First-principles data

- complex of added sulfur and a trivalent carbon center (back-bonded to three Si) near the interface in SiO2-covered polar-face 4H-SiC, 1.0 Å deep in 4H-SiC, interface 2, C-face (000-1) 4H-SiC/SiO2: TASK (remark: one site in one model; shallow levels aren't counted; a lower structure may be missing) stable charge with the Fermi level at the VBM of 4H-SiC 1 e, stable charge with the Fermi level at the CBM of 4H-SiC -1 e